crystal; space group; theory; result
lanthanum scandate; Imma; r2SCAN, harmonic; "lowest Γ-point optical phonon frequency (r2SCAN, negative if imaginary) 79 cm-1; highest Γ-point phonon frequency without LO-TO splitting (r2SCAN) 694 cm-1; softest cell-doubling zone-boundary phonon in r2SCAN (imaginary frequencies given as negative) -86 cm-1; max. imag. phonon freq. (r2SCAN, listed as negative, 0 if none) -86 cm-1; highest lattice vibrational frequency from the r2SCAN meta-GGA 695 cm-1"
L12 AlCu3; -; r²SCAN; magnetic moment per atom 0.0 μB per atom